Formula & Case & Functional & Remark & Core-level Ti 2p3/2 binding-energy shift (relative to the substrate's own line) [eV] \\
\hline
bare C54-TiSi2(001) & surface Ti atom (bonded to 8 Si, and to Cl of the adsorbate; 0.1 Å above the adsorbate-free surface's top heavy atom) beside reacted ClF3 (split into Cl (on Ti) and 3 × F (on Ti)), coverage 0.64 per nm² & RPBE ΔSCF on r²SCAN+rVV10 geometries & its lab check passed, but had no case like this; the thin slab distorts; the surface is metastable, as it has a lower form; other products may be lower & 0.89 \\